First-principles data

| compound | space group | case | functional | remark | result |
|---|---|---|---|---|---|
| Y4InGaN6 | P2/m | - | DFT-HSE06 | - | calculated band gap 2.1 eV |
| Pd8Ga | I4/mmm | - | PET-MAD-S 1.6 (machine-learned potential) | without LO-TO splitting | highest zone-center phonon frequency 207 cm-1 |
| Zr3Ti2NbN6 | C2/m | - | DFT-r2SCAN | - | formation energy -1.8 eV/atom |
| BaSr2La | P4/mmm | - | DFT-PBEsol | - | formation energy 0.1 eV/atom |
| SrCaAuSb | F-43m | - | DFT-HSE06 | - | calculated smallest direct gap 0.682 eV; hole mass (harmonic mean over directions) 0.119 m_e; shear modulus (Hill average) 23.94 GPa; Young's modulus (Hill average) 60.48 GPa; elastic constant C11 92.72 GPa; elastic constant C12 17.46 GPa |
| ReAlSi | P4/nmm | - | DFT (LDA) | doubtful: it includes the strain energy of another functional's geometry | formation energy -0.5 eV/atom |
| Al6P5As | C222 | at p = 2 GPa | GFN1-xTB (tight binding) | - | volume 21 Å³/atom |
| LuZnPO | R-3m | -2.4% uniaxial strain along [1-100] | DFT-r2SCAN | - | volume 16 Å³/atom |
| emplectite (CuBiS2) | - | uniaxially strained by -1.6% along [001] | DFT-PBEsol | - | energy relative to the unstrained cell 0.982 meV/atom; uniaxial stress, positive in tension -0.922 GPa |
| GaAlBN3 | Imm2 | - | DFT-r2SCAN | - | hole mass (harmonic mean over directions) 0.633 m_e |
| Cd2ZnTe3 | P3m1 | under biaxial strain of -0.5% in the (0001) plane | B3LYP | - | calculated smallest direct gap 1.737 eV |
| In2CO | I-42d | - | SCAN | doubtful: it includes the strain energy of another functional's geometry | formation energy -0.3 eV/atom |
| RbLiO6 | C2/m | - | MACE-MPA-0 (machine-learned potential) | doubtful: it relaxed to a cell whose proportions differ from the given one's by over 8%; without LO-TO splitting | highest zone-center phonon frequency 1277 cm-1 |
| uzonite (As4S5) | - | - | HSE06+D3(BJ) | - | calculated band gap 2.4 eV |
| SrPbF6 | R-3 | under +4.5% shear between [1-100] and [11-20] | DFT-r2SCAN | without LO-TO splitting | highest zone-center phonon frequency 555 cm-1 |
| chalcopyrite ZnSnN2 | - | uniaxially strained by +2% along [001] | DFT-HSE06 | - | calculated band gap 1.1 eV |
| TiMo3Se2Te6 | P3m1 | - | mBEEF | - | density of states within about 0.4 eV of the Fermi level 0.241 states/eV per atom |
| Ruddlesden-Popper Ba2ZrO4 | I4/mmm | under +4.5% shear between [110] and [001] | DFT-PBEsol | - | lowest optical phonon at the zone centre (negative if imaginary) 77.86 cm⁻¹ |
| KCu3Se2 | P-3m1 | - | evGW@r²SCAN | - | calculated band gap 1.9 eV |
| NbReMo2Se8 | Pmm2 | under biaxial strain of +1.5% in the (010) plane | rVV10 | without LO-TO splitting | highest zone-center phonon frequency 300 cm-1 |
| CsCaBrCl2 | P4/mbm | - | DFT-PBEsol | - | hole mass (harmonic mean over directions) 1.454 m_e; shear modulus (Hill average) 12.85 GPa; Young's modulus (Hill average) 32.71 GPa; elastic constant C11 39.30 GPa; elastic constant C12 14.97 GPa; elastic constant C13 14.17 GPa |
| Ba2SeH2 | I4/mmm | - | DFT-HSE06 | doubtful | hole mass (harmonic mean over directions) 2.966 m_e |
| ScTiRuFe | F-43m | with the lattice vectors of ScZrRuFe | rSCAN | doubtful | net magnetic moment 0.3 μB/atom |
| Li6SbAs | P4/nmm | m/n superlattice, m = 2, n = 2 | DFT-r2SCAN | - | volume 16 Å³/atom |